DFT results

r2SCAN meta-GGA gives the Σ5 (310)[001] symmetric tilt coincidence-site-lattice boundary in CsCl-type RuAl with Ni occupying the Ru site (solute at its minimum-energy site, area per solute 0.84 nm²) a d_min(Ni-Al) at the Ni solute of 2.55 Å, a d_min(Ni-Ru) at the Ni solute of 2.94 Å, a net Bader charge of the Ni solute of -1.00 e, a Hirshfeld magnetic moment of the nickel solute of 0.00 Bohr magnetons and a V_Voronoi of the Ni solute of 13.6 Å³.